r²SCAN+rVV10 run on ThCr2Si2C(100) slab [P4/mmm, #123] finished: surface energy = 2.1 J/m2
DFT (r2SCAN) run on Nb3V(110) slab [Fm-3m, #225] finished: surface energy = 2.2 J/m2
DFT (PBEsol) run on Pd7Te(111) slab [Fm-3m, #225] finished: surface energy = 1.3 J/m2
DFT (r2SCAN) run on Ca2SiN2 [P42/mbc], (110) surface finished: surface energy = 0.9 J/m2
DFT (r2SCAN) run on Ca3Ni2Ga9 [Immm], (011) surface, no spin finished: surface energy = 1.0 J/m2
DFT (r2SCAN) run on NiAuBi2(10-11) slab [P-3m1, #164], non-spin-polarized finished: surface energy = 0.7 J/m2
DFT (r2SCAN) run on Mg2ScSbO6(10-14) slab [R3, #146] (remark: may be polar) finished: surface energy = 1.8 J/m2
r²SCAN+rVV10 run on Sb2AsSe(01-12) slab [R-3m, #166] finished: surface energy = 0.0 J/m2
DFT (r2SCAN) run on ZnSiBi2(001) slab [I-42d, #122] finished: surface energy = 0.5 J/m2
DFT (r2SCAN) run on Y2In3(201) slab [P4/mbm, #127] finished: surface energy = 0.9 J/m2
DFT (r2SCAN) run on Ti5GeSi2(211) slab [I4/mcm, #140] finished: surface energy = 2.1 J/m2
DFT (r2SCAN) run on LaGaTe2(010) slab [Pmc2_1, #26] finished: surface energy = 0.3 J/m2
DFT (r2SCAN) run on KInTe2(110) slab [I4/mcm, #140] finished: surface energy = 0.2 J/m2
DFT (r2SCAN) run on BaGa2As2(210) slab [P2/m, #10] finished: surface energy = 0.4 J/m2
DFT-LDA run on La5Pb3 [P63/mcm], (10-12) surface finished: surface energy = 0.8 J/m2
DFT (r2SCAN) run on Fe2TiO5(10-1) slab [C2/c, #15] finished: surface energy = 1.0 J/m2
DFT (r2SCAN) run on SrI2-type CaCl2(021) slab finished: surface energy = 0.3 J/m2
DFT (r2SCAN) run on ThHfN2(10-14) slab [R-3m, #166] finished: surface energy = 1.4 J/m2
DFT (r2SCAN) run on Cd3V2O8 [P21], (100) surface finished: surface energy = 0.8 J/m2
r²SCAN+rVV10 run on Ag5Ga(100) slab [C2/m, #12] finished: surface energy = 1.1 J/m2
r²SCAN+rVV10 run on CuPtSbS2(130) slab [Cmc2_1, #36] finished: surface energy = 0.8 J/m2
r²SCAN+rVV10 run on Hg2InBi5(110) slab [Cm, #8] (remark: perhaps lowered by a distortion) finished: surface energy = 0.4 J/m2
DFT (r2SCAN) run on Hf3GeO8(100) slab [I-42m, #121] finished: surface energy = 1.7 J/m2
DFT (r2SCAN) run on Ti7GeNb8Sb8O48 [P1], (011) surface finished: surface energy = 0.9 J/m2
r²SCAN+rVV10 run on cation-ordered orthorhombic ZnTiN2(210) slab (remark: may be polar) finished: surface energy = 2.1 J/m2
r²SCAN+rVV10 run on Pb7BeTi12O32 [Cm], (001) surface finished: surface energy = 0.3 J/m2
DFT (r2SCAN) run on LaPd2Sb2 [P4/nmm], (103) surface finished: surface energy = 0.8 J/m2
DFT (r2SCAN) run on Y15Ag16BiSe32(-111) slab [P1, #1] finished: surface energy = 0.5 J/m2
RPBE run on FeCo2Al4(101) slab [I4/mmm, #139] finished: surface energy = 1.7 J/m2
r²SCAN+rVV10 run on C6O3N6(12-31) slab [P6_3/m, #176] finished: surface energy = 0.1 J/m2
DFT (r2SCAN) run on BaDyCuTe3(010) slab [Cmcm, #63] finished: surface energy = 0.5 J/m2
r²SCAN+rVV10 run on Na2ZnGeO4(011) slab [Pc, #7] (remark: may be polar) finished: surface energy = 0.9 J/m2